PBE0-D3(BJ)//ωB97X-D3(BJ) run on gaseous W(CO)(NO), name: carbonyl(nitrosyl)tungsten (remark: not checked against measurements; a ground state's spin is unsure) finished: adiabatic ionization energy = 7.41 eV
r2SCAN meta-GGA run on underdense amorphous InGaZnO₄ of density 5.53 g/cm³, O atom (bonded to 2 Ga and 1 Zn; 2.82 Å from the defect) at an O vacancy holding one H (charge -1; as H on metal; the missing O was bonded to 1 In, 1 Ga and 1 Zn; nearest metals Ga at 1.8 Å, Zn at 1.9 Å, In at 2.6 Å, Ga at 2.8 Å and Ga at 3.4 Å) (remark: such values missed their lab check; a learned potential made the glass; metals trap two of the electrons, and in HSE06 such forms are almost never as stable as charge +1) finished: quadrupole coupling C_Q of ¹⁷O = 5.60 MHz, field-gradient asymmetry η = 0.38
r2SCAN meta-GGA run on amorphous InZnO_x (In/Zn = 1/5), O atom (bonded to 2 In and 2 Zn at 1.99 to 2.27 Å), quenched, defect-free, sample ID 2 (remark: such values missed their lab check; a learned potential made the glass) finished: quadrupole coupling C_Q of ¹⁷O = 2.27 MHz, field-gradient asymmetry η = 0.56
r2SCAN meta-GGA run on monoclinic ZrO₂ (P2₁/c), Al atom occupying a Zr lattice site (Al_Zr), total magnetic moment 2 μB for q = +1 and 1 μB for q = 0 (remark: the same atoms are lower as another defect; the host itself traps this carrier about as well; this method missed its lab check) finished: transition level above valence band (+1/0) = 0.01 eV, transition level below conduction band (+1/0) = 4.15 eV
scalar-relativistic r2SCAN run on an isolated pair of neutral Ne and Ni atoms, lowest electronic state found, spin-unrestricted finished: expectation value of S² (0.45 Å apart) = 0.00, expectation value of S² (0.5 Å apart) = 0.00, expectation value of S² (0.6 Å apart) = 0.00, expectation value of S² (0.7 Å apart) = 0.00, expectation value of S² (0.8 Å apart) = 0.00, expectation value of S² (0.9 Å apart) = 0.00
rev-vdW-DF2 run on step IrCl* + H* → Ir* + HCl* on the Al/Ir-terminated IrAl(110) surface finished: Ir-Cl distance in the transition state (breaking bond) = 4.14 Å, Cl-H distance in the transition state (forming bond) = 1.30 Å, magnitude of the transition state's imaginary frequency (rigid slab) = 61 cm-1, net Bader charge on the adsorbate in the transition state = -1.13 e, zero-point correction to the forward barrier = 0.00 eV
r2SCAN meta-GGA run on amorphous In-Ga-Zn-O (In:Ga:Zn = 3:1:2), In atom (bonded to 6 O; 2.68 Å from the defect) at interstitial H (charge +1; as a hydroxyl; nearest metals Zn at 2.4 Å, In at 2.5 Å, In at 2.7 Å, Ga at 3.0 Å and In at 3.0 Å) (remark: such values missed their lab check, which had only other elements; a learned potential made the glass) finished: quadrupole coupling C_Q of ¹¹⁵In = 213 MHz, field-gradient asymmetry η = 0.30
scalar-relativistic r2SCAN run on free pair of neutral chromium and germanium atoms, lowest-lying electronic state obtained finished: energy of the next electron configuration found above the lowest (2.2 Å apart) = 0.01 eV
r2SCAN+rVV10 run on single Rh atom on freestanding 1T-PtS₂ monolayer with one S vacancy in the top S layer, at the saddle point for penetration through the sheet finished: deformation energy of the sheet = 4.65 eV
r2SCAN meta-GGA run on α-Si₃N₄, Na atom occupying a Si lattice site (Na_Si), 6c Wyckoff site, 4 N neighbors, mean distance 1.74 Å (remark: this charge state isn't settled) finished: Bader charge of the Na atom (defect charge +3) = 0.86 e, Bader charge of the Na atom (defect charge 0) = 0.86 e, Bader charge of the Na atom (defect charge -1) = 0.86 e, Bader charge of the Na atom (defect charge -2) = 0.85 e, Bader charge of the Na atom (defect charge -3) = 0.82 e
HSE06 hybrid DFT run on alpha-quartz SiO2 (P3221), Zr on Si's site next to a vacancy of O, charge -1, spin 1/2, about C1 symmetry, nucleus: O with 2 Si at 1.60 to 1.68 Å, 3.91 Å from the atom with the most spin finished: isotropic ¹⁷O hyperfine coupling a = -5.47 MHz, axial ¹⁷O hyperfine coupling b (A∥ = a + 2b) = -1.91 MHz, quadrupole coupling eQVzz/h of ¹⁷O = -4.89 MHz, field-gradient asymmetry η = 0.32, net spin on the atom (in its Voronoi cell) = 0.015 electrons, net s spin on the atom (in its PAW sphere) = 0.001 electrons
RPBE//rev-vdW-DF2 run on elementary step SiCl₃CH₂CHCH₂* → SiCl₂CH₂CHCH₂* + Cl* on the Si-terminated (011) surface of MnP-type RhSi (axes b < a < c) finished: energy of the transition state relative to the gas-phase reactant = 1.23 eV
ωB97M-V/C-PCM//B3LYP-D4 with no outer waters and a literature proton hydration energy run on aqueous half-reaction [Cu(H2NSO3)(H2O)5]⁺ + e⁻ ⇌ [Cu(H2NSO3)(H2O)3] + 2 H2O, ligand, in any protonation state: sulfamate (remark: the same calculation in ωB97M-V/SMD missed its lab check) finished: standard reduction potential vs SHE = 0.82 V
r2SCAN meta-GGA run on Re-doped Σ11 (113)[1-10] symmetric tilt grain boundary in bcc Mo, optimal segregation site, A = 0.99 nm² per solute atom finished: shortest Re-Mo distance from the solute = 2.48 Å, Bader charge of the Re solute = -0.90 e, Voronoi volume of the Re solute = 14.8 Å³
r2SCAN+rVV10//rev-vdW-DF2 run on surface reaction SiHOCH(CH₂N(CH₃)₂)(CH₃)(ads) → dmap(ads) + SiH(ads) on Ni(111), dmap: 1-dimethylamino-2-propoxide (remark: the same calculation in rev-vdW-DF2 missed its lab check) finished: activation barrier from the adsorbed reactant = 0.87 eV
r2SCAN meta-GGA run on orthorhombic TiSi₂ (Fddd), C54 phase, b < a < c, uniaxial tension along [100], all other stress components relaxed finished: volume change (at 11.2% tensile strain) = 10.1 %, volume change (at 11.6% tensile strain) = 10.4 %, volume change (at 11.9% tensile strain) = 10.6 %, volume change (at 12.2% tensile strain) = 10.9 %, volume change (at 12.5% tensile strain) = 11.1 %
r2SCAN + a Boltzmann size-effect model run on β-MoB (Cmcm), (100) top surface, current along [001], single crystal with fully diffuse surfaces (remark: not checked against measurements; its bulk resistivity comes from a calculation that missed its lab check) finished: square-wire resistivity at 295 K (5 nm wide) = 21.7 μΩ cm, square-wire resistivity at 295 K (10 nm wide) = 15.9 μΩ cm, square-wire resistivity at 295 K (20 nm wide) = 12.9 μΩ cm
DD-RSH-CAM run on zinc-blende GeSi, Co atom occupying a Ge lattice site (Co_Ge) (remark: a charge may not be stable; this method missed its lab check) finished: lowest stable charge = -2 e
PBE0-D3(BJ) run on gas-phase reaction AlMe2(iBu) → AlMe2 + iBu finished: Al-C distance to the leaving ligand in the reactant = 1.966 Å, total Wiberg-Mayer bond order to the leaving ligand = 0.81, relaxed force constant of the bond that breaks = 217 N/m, Bader charge on the leaving ligand in the reactant = -0.76 e, electronic dissociation energy to unrelaxed fragments = 364 kJ/mol
r2SCAN meta-GGA run on MoP (P-6m2), free-standing 1.58 nm diameter [2-1-10] nanowire, 44 atoms per repeat, as Mo22P22 (remark: not checked against measurements; magnetic here, unlike the bulk, perhaps spuriously) finished: excess energy over the bulk crystal (0 K) = 0.566 eV/atom, excess energy per nominal surface area (0 K) = 2.49 J/m²
RPBE run on AlN (P6₃mc), ordered alloy with B substituting for 1 of 6 Al atoms, wurtzite phase, neutral Al₅BN₆ cell with P31m symmetry, under uniaxial tensile stress in the [0001] direction finished: true tensile stress (at 8.8% tensile strain) = 25.1 GPa, true tensile stress (at 9.1% tensile strain) = 24.7 GPa, true tensile stress (at 9.4% tensile strain) = 19.2 GPa, true tensile stress (at 10% tensile strain) = 15.4 GPa
LAK on r2SCAN geometries run on amorphous In-Ga-Zn-O (In:Ga:Zn = 5:1:3), O atom (bonded to 2 Ga and 1 Zn; 3.89 Å from the defect) at interstitial H (charge -1; as H on metal; nearest metals In at 2.0 Å, In at 2.1 Å, In at 2.3 Å, Zn at 2.8 Å and Ga at 3.4 Å) (remark: such values missed their lab check; a learned potential made the glass; usually not the lowest form at this charge) finished: quadrupole coupling C_Q of ¹⁷O = 3.79 MHz
DFT (PBEsol) run on monoclinic HfO2 (P21/c), C on O's site, threefold O site, charge -2 finished: distance from C to Hf (the nearest Hf) = 2.02 Å, stretching force constant between C and Hf (the nearest Hf) = 15.2 eV/Å², distance from C to Hf (the 2nd nearest Hf) = 2.03 Å, stretching force constant between C and Hf (the 2nd nearest Hf) = 13.3 eV/Å², distance from C to Hf (the 3rd nearest Hf) = 2.09 Å, stretching force constant between C and Hf (the 3rd nearest Hf) = 9.1 eV/Å²
rev-vdW-DF2 run on HN(CH₃)₂ on Si-terminated NbSi₂(10-12) finished: zero-point energy change on adsorption = 0.08 eV, net Bader charge on the adsorbate = 0.02 e, work function change on adsorption (one adsorbate per 1.53 nm²) = -0.90 eV, highest harmonic wavenumber of the adsorbate = 3299 cm-1